Computed values

The reaction O-H* + ZnEt2 → O-ZnEt* + C2H6 (first ligand exchange) on α-cristobalite SiO2(101) with 2.4 OTMS and 2.4 OH per nm² (A_cell = 1.63 nm²) was studied in HSE06-D3(BJ)//r²SCAN+rVV10 (remark: r2SCAN+rVV10 missed its lab check on barriers), where its Ea (from the adsorbed state) equals 0.91 eV, its ΔE‡ relative to separated reactants equals 0.19 eV, its activation barrier for the reverse reaction, starting from the adsorbed products equals 1.82 eV and its overall energy barrier including desorption (largest rise from any state to a subsequent one) equals 0.91 eV.